First-principles data

formula	symmetry	method	result
ordered Hf₀.₅Zr₁.₅Ga	Fmm2, No. 42	MACE-MPA-0 (machine-learned potential)	lowest zone-center optical phonon frequency (negative if imaginary) 64.89 cm^-1
Mo₂PtRh	I4/mmm, No. 139	HSE06 hybrid DFT	DOS near E_F (about ±0.2 eV) 0.508 states/eV per atom; avg. Fermi velocity v_F 6.995 10⁵ m/s
Mg₂ZrZn₆	P6/mmm, No. 191	SevenNet-l3i5 (machine-learned potential)	bulk elastic modulus 67 GPa
La2Ag3Al	Cm	r2SCAN+SOC	atomic volume 24 Å³/atom